GGA-PBEsol predicts that Cu₂GeTe₃ [Imm2] has a density of states within about 0.2 eV of the Fermi level of 0.176 states/eV per atom.